compound; space group; system; theory; result
Sb2Se2Te; R3m; under biaxial strain of +2% in the (0001) plane, other dimensions fixed; PET-OMat-S+D3(BJ) (machine-learned potential); "energy relative to the unstrained cell 5.731 meV/atom; mean in-plane stress, positive in tension 1.649 GPa"
Al2As7B3Ga2; I-4m2; under uniaxial strain of +1.2% in the [100] direction; PET-MAD-S 1.6 (machine-learned potential); "energy relative to the unstrained cell 1.291 meV/atom; uniaxial stress, positive in tension 1.817 GPa"
B2 FeRh; -; -1.5% (001) biaxial strain; PET-OMat-S (machine-learned potential); "energy relative to the unstrained cell 1.189 meV/atom; mean in-plane stress, positive in tension -0.918 GPa"
Ga4P3Sb; Amm2; +1.5% uniaxial strain along [100]; GFN1-xTB (tight binding); "energy relative to the unstrained cell 1.480 meV/atom; uniaxial stress, positive in tension 1.301 GPa"
LaTaO4; Cmc21; +2.4% shear strain between [100] and [010]; PET-MAD-S 1.6+D3(BJ) (machine-learned potential); "energy relative to the unstrained cell 1.391 meV/atom; shear stress 1.351 GPa"
Ga2InO6Sc; R3; under biaxial strain of +1.5% in the (0001) plane, other dimensions fixed; DFT-r2SCAN; "energy relative to the unstrained cell 7.439 meV/atom; mean in-plane stress, positive in tension 7.324 GPa"
Ag3In3Li2; Cm; +1.5% (001) biaxial strain; PET-OMAD-S (machine-learned potential); "energy relative to the unstrained cell 2.696 meV/atom; mean in-plane stress, positive in tension 1.560 GPa"
MgTi2O4; Fd-3m; +2% biaxial strain in the (001) plane; MACE-MPA-0 (machine-learned potential); "energy relative to the unstrained cell 5.295 meV/atom; mean in-plane stress, positive in tension 3.681 GPa"
MoS4Se4W3; Cm; -1.6% (100) biaxial strain; GFN1-xTB (tight binding); "energy relative to the unstrained cell 6.197 meV/atom; mean in-plane stress, positive in tension -3.527 GPa"
ordered Ga0.5Al0.5Sb; R3m; shear strain of +1.12% between the [1-100] and [11-20] directions; DFT-PBEsol; "energy relative to the unstrained cell 0.367 meV/atom; shear stress 0.365 GPa"
TaNb2W3C5; Cm; +1% biaxial strain in the (010) plane; MACE-MPA-0 (machine-learned potential); "energy relative to the unstrained cell 3.105 meV/atom; mean in-plane stress, positive in tension 4.136 GPa"
SnSiO4; Pc; -1% biaxial strain in the (001) plane; DFT-r2SCAN; "energy relative to the unstrained cell 1.176 meV/atom; mean in-plane stress, positive in tension -0.758 GPa"